DFT results

Mg2GaAsN4 [Pmn21], temperature: 500 by hybrid DFT (HSE06) => highest principal lattice thermal conductivity at 500 K from the Peierls–Boltzmann equation with the HSE06 hybrid functional 36.12 W m-1 K-1, average isotopically pure lattice thermal conductivity at 500 K (BTE, HSE06) 32.44 W m-1 K-1, fractional four-phonon scattering rate Γ$_4$/Γ$_{tot}$ of heat-carrying phonons at 500 K from the HSE06 Boltzmann transport equation (BTE) 3.8 %, HSE06 BTE mean free path Λ$_{50}$ at 50% thermal conductivity accumulation at 500 K 144.5 nm, lattice thermal conductivity along the a axis at 500 K from the Boltzmann transport equation with HSE06 36.12 W m-1 K-1, phononic thermal conductivity κ$_{ph}$ parallel to the crystallographic b axis at 500 K from the BTE at the HSE06 level 24.15 W m-1 K-1